Calculated properties

r²SCAN+rVV10 run on Tl2Na3KI6 (C2/m, monoclinic) finished: hull distance = 15 meV atom⁻¹, cohesive energy Ec = 2.72 eV/atom, ρ = 4.73 g/cm³, formation enthalpy with spin-orbit coupling = -1.207 eV/atom
r2SCAN run on Ir5Rh4Co2 (C2/m, monoclinic) finished: density of states at the Fermi level = 1.06 per eV per atom
r2SCAN run on Zr2Co2Si (C2/c) finished: Zr 4d contribution to N(EF) in states per eV per Zr atom = 1.10, Co 3d contribution to N(EF) in states per eV per Co atom = 0.78, Si 3p contribution to N(EF) in states per eV per Si atom = 0.34
r2SCAN run on Ca2BiHfO6 (R3) finished: shear modulus of elasticity = 61.6 GPa, Young modulus = 160 GPa, Poisson ratio = 0.30, ρ = 6.69 g/cm³, B = 129 GPa, elastic anisotropy index Aᵁ = 0.17
r2SCAN run on IrW2Ta3 (P4/mmm, tetragonal) finished: product of resistivity and electron mean free path along the least favourable axis = 12.9 ×10⁻¹⁶ Ω m²
r²SCAN+rVV10 run on K2GeTe3 (P-1, triclinic) finished: hull distance = 22 meV atom⁻¹, cohesive energy Ec = 2.97 eV/atom, ρ = 3.96 g/cm³, formation enthalpy with spin-orbit coupling = -0.734 eV/atom
r²SCAN shifted to the HSE06 gap run on Sr2IrO8H8 (P21/c, monoclinic) finished: refractive index in the long-wavelength limit = 1.77, high-frequency dielectric constant ε∞ = 3.14, n(589 nm) = 1.87, Δn (long-wavelength limit) = 0.035, birefringence at 589 nm = 0.147, photon energy hν at the 1 per micron onset of direct absorption = 2.16 eV
r2SCAN run on Al3CuIrRhHf3 (P-6, hexagonal) finished: DOS(EF) (with SOC) = 0.24 per eV per atom, spin-orbit-corrected cohesive energy E_coh = 5.73 eV/atom
r²SCAN+rVV10 shifted to the HSE06 gap run on NaRbFrSb (P-3m1, trigonal) finished: refractive index in the long-wavelength limit = 2.66, high-frequency dielectric constant ε∞ = 7.06, n(589 nm) = 2.71, Δn (long-wavelength limit) = 0.094, birefringence at 589 nm = 0.304, photon energy hν at the 1 per micron onset of direct absorption = 1.02 eV
r2SCAN run on PtPdY2 (Pmc21, orthorhombic) finished: shortest Pd–Pt distance = 2.89 Å, shortest Y–Pd distance = 2.89 Å, shortest Y–Pt distance = 2.89 Å
r2SCAN run on NaTl3Tc2O8 (C2/m) finished: product of resistivity and electron mean free path along the least favourable axis = 493 ×10⁻¹⁶ Ω m², spin polarization P of the electric current = 100 %
r2SCAN run on Y3Al2Si2 (Immm) finished: second-order elastic constant C44 = 56.1 GPa, second-order elastic constant C55 = 61.9 GPa, second-order elastic constant C66 = 79.9 GPa